DFT results

Compound	Space group	Case	Method	Calculated band gap [eV]
(11-20)-oriented Pt2NiSi4 surface	R-3m, rhombohedral	5.7 Å film	HSE	0.00